| compound | symmetry | case | functional | remark | ω_max(Γ) [cm⁻¹] |
|---|---|---|---|---|---|
| Sn₄C₃Ge | P4̄m2, no. 115 | - | PET-OMAD-S (machine-learned potential) | without LO-TO splitting | 573 |
| AgPdMg₂ | P4/mmm, no. 123 | (110) biaxial strain, ε = +2.4% | PET-OMat-S (machine-learned potential) | without LO-TO splitting | 253 |
| Sr₂RbAsI₂ | P6̄m2, no. 187 | - | PET-OMAD-S (machine-learned potential) | without LO-TO splitting | 180 |
| AuLiSe | P6₃/mmc, no. 194 | - | PBE+D3(BJ) | doubtful: it relaxed to a cell whose proportions differ from the given one's by over 8%; without LO-TO splitting | 340 |
| RuHfPb₂O₆ | I4mm, no. 107 | - | SevenNet-0 (machine-learned potential) | without LO-TO splitting | 731 |
| Mg₃HgS₃Se | P3m1, no. 156 | - | PET-OMat-S (machine-learned potential) | without LO-TO splitting | 357 |
| CdPb₂Te₃ | P3̄m1, no. 164 | - | MACE-MPA-0 (machine-learned potential) | without LO-TO splitting | 125 |
| ordered W₀.₅Mo₀.₅ | Cmmm, no. 65 | (010) biaxial strain, ε = -0.75% | PET-OMAD-S (machine-learned potential) | without LO-TO splitting | 244 |